unsupported (110) nanosheet comprising 8 cationic layers of orthorhombic Pca21-HfO2, polar axis ∥ c, double-sided NH3 adsorption at 3 per 36 Å² per face / LDA on r²SCAN+rVV10 geometries (remark: not checked against measurements; some molecules are loosely bound and turn easily; sensitive to the arrangement of H) / magnitude of the difference between its faces' vacuum levels 0.01 eV